| formula | symmetry | system | theory | remark | result |
|---|---|---|---|---|---|
| the reaction cyclo[CCCHCHCHCH]* → cyclo[CCCCHCHCH]* + H* on Ir(111) | - | - | harmonic transition-state theory on RPBE//rev-vdW-DF2 | - | log10 of the rate constant of the forward reaction in s⁻¹ at 200 °C 0.4; log10 of the rate constant of the forward reaction in s⁻¹ at 300 °C 2.6; log10 of the rate constant of the forward reaction in s⁻¹ at 400 °C 4.1; common logarithm of the rate constant of the back reaction in s⁻¹ per site, at 300 °C and unit coverages 8.6 |
| the (210) twin boundary in monoclinic HfO2 | - | - | DFT-r2SCAN | from thin grains and few k-points, so it can be tenths of an eV off; the two grains' band edges are offset, which narrows the gap; a lower structure may exist | E_HO − E_VBM(bulk) 0.00 eV; E_LUL − E_CBM,bulk -0.03 eV |
| Cr on Te's site in free-standing monolayer 2H-MoTe2 | - | - | DFT-HSE06 | - | maximum stable defect charge q_max 1 e; lower limit of the stable charge-state range -1 e |
| bare Ru(0001) surface | - | C atom (bonded to 3 H and Al, and to Ru of the surface; C-Al 2.01 Å, C-surface Ru 2.54 Å; one of 2 alike) of intact adsorbed AlMe3, surface coverage 0.99 nm⁻² | PBEsol ΔSCF on r2SCAN+rVV10 geometries | not checked against measurements; at best metastable, as a reacted form is lower | ΔE_B(C 1s) relative to C bound to 3 H and Al in gaseous Me3Al, after adding the work function Φ of the adsorbate-free surface -0.87 eV |
| sinoite (Si₂N₂O) | - | Cu substituting for Si (Cu_{Si}), charge -1, spin 1, about C1 symmetry, nucleus: N with 2 Si at 1.69 Å and 1 Cu at 1.89 Å, 1.89 Å from the atom with the most spin | r2SCAN on HSE06 geometries | - | quadrupolar coupling constant C_Q for nitrogen-14 -1.83 MHz; integrated spin magnetization in the atom's Voronoi volume 0.313 electrons |
| gas-phase ion-pair formation e⁻ + ZnEt(OtBu) → Zn(OtBu)⁻ + C2H5⁺ + e⁻ | - | - | B2GP-PLYP-D3(BJ)//ωB97X-D3(BJ) | not checked against measurements | 0 K thermochemical threshold energy 9.36 eV |
| Rh | - | diffusion of interstitial N, path: the lowest for long-range travel | DFT-r2SCAN | - | migration barrier E_m 1.26 eV |
| underdense amorphous InGaZnO₄ of density 4.75 g/cm³ | - | O atom (bonded to 2 In and 2 Zn; 3.58 Å from the defect) at interstitial H (charge -1; as a hydroxyl; nearest metals Zn at 2.5 Å, In at 2.6 Å, Zn at 2.6 Å, In at 3.0 Å and Zn at 3.0 Å) | DFT-r2SCAN | such values missed their lab check; a learned potential made the glass; it may ionize in a larger cell; metals trap two of the electrons, and in HSE06 such forms are almost never as stable as charge +1 | ¹⁷O quadrupole coupling C_Q (eQV_zz/h) 3.06 MHz; quadrupolar asymmetry parameter η_Q 0.41 |
| LaRh₃ | R3̄m | cell and coordinates from the r²SCAN meta-GGA | LAK + Boltzmann transport with a constant mean free path | the same calculation in r2SCAN missed its lab check | ordinary R_H at 295 K (H ∥ a, low-field limit, negative if electron-like) 0.218 ×10⁻¹⁰ m³/C; low-field ordinary R_H (295 K, H ∥ c) 1.15 ×10⁻¹⁰ m³/C; orientation-averaged normal Hall coefficient at 295 K (low field, negative for n-type conduction) 0.529 ×10⁻¹⁰ m³/C |
| 8-formula-unit anatase TiO₂ cell containing 1 substitutional Y_Ti and 1 interstitial Li_i | - | lowest-energy arrangement identified, unstressed, Cm, a ≤ b in the ideal anatase setting | DFT (LDA) | the same calculation in PBEsol on the r2SCAN+rVV10 structure missed its lab check; functionals give different space groups | high-frequency dielectric constant along a 6.20; b-axis optical permittivity 6.11; optical permittivity ε_∞ along c 5.55 |
| gaseous Nb(OMe)3 | - | name: trimethoxoniobium | PBE0-D3(BJ)//ωB97X-D3(BJ) | not checked against measurements | ionization energy without geometry relaxation 5.62 eV; adiabatic ionization energy (AIE) 5.55 eV; electron affinity (adiabatic) 0.14 eV; vertical detachment energy (VDE) of the anion 0.29 eV |
| amorphous AlOF | - | reaction Al* + 3 F* + NH3(g) → Al vacancy + AlF3(NH3)(g) at a top Al atom (originally bonded to 4 F and 2 O), in a rebuilt form of the surface, 1.39 nm² cell | HSE06-D3(BJ)//r2SCAN+rVV10 | not checked against measurements; one site of one small amorphous model | net reaction energy per atom removed 3.46 eV |